Calculated properties

formula; space group; case; theory; remark; magnetization M [μB/atom]
NaMnSb; P4/nmm; -; B3LYP; -; 0.00
Co4Ga3Ge; P4/mmm; +0.5% uniaxial strain along [110]; HSE12s; -; 0.97
TiCo₂Pt; P4/mmm; (001) in-plane biaxial strain of -2.25%; HSE; doubtful; 0.47
CuCl₃; C2/m; [001] axis strained uniaxially by -3.6%; HISS; -; 0.00
Li3Cr2MoO6; C2/m; -; GGA-PBEsol; doubtful; 0.25
FeIr2Rh; I-4m2; -; PBEsol+SOC; -; 0.73
orthorhombic copper germanate; -; [010] axis strained uniaxially by -0.5%; HSE06+D3(BJ); not the ground state; 0.20
vanadium ditelluride (VTe₂); R3m; lattice parameters set to TaTe₂ values; r²SCAN; -; 0.34